{"formula": "trigonal BiFrKNa", "sg": "P-3m1, trigonal", "xc": "HSE06", "computed least direct gap [eV]": 0.34, "computed band gap with spin-orbit coupling [eV]": 0.00}